Calculated properties

aluminum molybdenum carbide Al3MoC4 (R-3m), at the lattice parameters of Ti3MoC4; PET-MAD-S 1.6 (machine-learned potential); Hill shear modulus 43.75 GPa; VRH Young's modulus 120.7 GPa; single-crystal elastic constant C11 221.4 GPa; single-crystal elastic constant C12 113.5 GPa; single-crystal elastic constant C13 154.2 GPa; single-crystal elastic constant C33 227.9 GPa
magnesium copper nickel oxide Mg5CuNi2O8 (P4/mmm); r2SCAN+rVV10 (remark: doubtful); formation energy per atom -2.28 eV/atom
tetragonal Sr3Ru2O7, +2% (110) biaxial strain, out-of-plane dimension fixed; PBEsol+DMFT; largest screened d-shell local moment in the paramagnetic phase 1.264 μB; maximum short-time (τ = 0) d-shell moment 1.868 μB; quasiparticle mass enhancement factor m*/mb 2.739
intermetallic CaY2Pt3 (P4/mmm); PET-OMat-S (machine-learned potential); Hill shear modulus 31.76 GPa; VRH Young's modulus 84.63 GPa; single-crystal elastic constant C11 128.4 GPa; single-crystal elastic constant C12 67.19 GPa; single-crystal elastic constant C13 61.37 GPa; single-crystal elastic constant C33 122.0 GPa
uranium bismuth nitride U2BiN2 (I4/mmm), biaxial ε∥ = +2.4%, (001) plane; DFT (PBEsol); net magnetization 0.60 Bohr magnetons per atom
Cu2AuIn (P4/mmm); PET-OMat-S (machine-learned potential); Hill shear modulus 29.63 GPa; VRH Young's modulus 81.47 GPa; single-crystal elastic constant C11 148.4 GPa; single-crystal elastic constant C12 86.46 GPa; single-crystal elastic constant C13 99.32 GPa; single-crystal elastic constant C33 115.7 GPa
vanadium tin telluride VSn4Te10 (P-3m1); HSE06+D3(BJ); net magnetization 0.12 Bohr magnetons per atom
Fe2Se3O12 (P21/c); CHGNet 0.3.0 (machine-learned potential) (remark: not the ground state); minimum optical phonon frequency ω_min at the Γ point (imaginary modes negative) 35.13 cm-1